First-principles data

crystal & case & theory & remark & energy required to break the bond at T = 0 K [eV] \\
\hline
the gas-phase dissociation Mo(CO)3(PH3) → Mo(CO)3 + PH3 & - & PBE0-D3(BJ)//ωB97X-D3(BJ) & not checked against measurements & 1.34 \\
dissociation of InCl(OH)$_2$ into In(OH)$_2$ and Cl in the gas phase & - & r²SCAN-D4//ωB97X-D3(BJ) & not checked against measurements & 3.68 \\
gas-phase dissociation nPrSH → CH3CH2CH2S + H & parent molecule: 1-propanethiol & CCSD(T)//ωB97X-D3(BJ) & not checked against measurements & 3.67 \\
gas-phase dissociation SiH3(OMe) → SiH2(OMe) + H & - & r²SCAN-D4//ωB97X-D3(BJ) & not checked against measurements & 3.72 \\
the gas-phase dissociation Ta(SiH3)Cl4 → TaCl4 + SiH3 & - & B2GP-PLYP-D3(BJ)//ωB97X-D3(BJ) & not checked against measurements & 2.05 \\
the gas-phase dissociation TeOBr2 → TeBr2 + O & - & PBE0-D3(BJ)//ωB97X-D3(BJ) & not checked against measurements & 3.49 \\
gas-phase dissociation c-C4H7F → C4H6F (SMILES F[C]1CCC1) + H & parent molecule: fluorocyclobutane & PBE0-D3(BJ)//ωB97X-D3(BJ) & not checked against measurements & 4.02 \\
the gas-phase dissociation NiOCl → NiCl + O & - & r²SCAN-D4//ωB97X-D3(BJ) & not checked against measurements & 4.27 \\
gas-phase dissociation BCl3(NMe3) → BCl3 + NMe3 & - & r²SCAN-D4//ωB97X-D3(BJ) & not checked against measurements & 1.23 \\
gas-phase dissociation GeH2(tBu) → GeH(tBu) + H & - & PBE0-D3(BJ)//ωB97X-D3(BJ) & not checked against measurements & 2.43 \\
the gas-phase dissociation SnMe(OMe)3 → SnMe(OMe)2 + OCH3 & - & B2GP-PLYP-D3(BJ)//ωB97X-D3(BJ) & not checked against measurements & 3.30 \\
gas-phase dissociation GeH3(NEtMe) → GeH3 + NEtMe & - & PBE0-D3(BJ)//ωB97X-D3(BJ) & not checked against measurements & 2.83 \\
gas-phase dissociation Mo(MeCp)(CO)2(NO) → Mo(MeCp)(CO)(NO) + CO & - & r²SCAN-D4//ωB97X-D3(BJ) & not checked against measurements & 2.42 \\
the gas-phase dissociation Mo(CO)5(PH3) → Mo(CO)5 + PH3 & - & B2GP-PLYP-D3(BJ)//ωB97X-D3(BJ) & not checked against measurements & 1.63 \\
dissociation of gaseous RhF$_2$(NH$_2$) into RhF$_2$ and NH$_2$ & - & r²SCAN-D4//ωB97X-D3(BJ) & not checked against measurements; a ground state's spin is unsure & 2.20 \\
gas-phase dissociation Pd(hfac) → Pd + hfac & hfac: hexafluoroacetylacetonato & ωB97M-V//ωB97X-D3(BJ) & not checked against measurements & 2.79 \\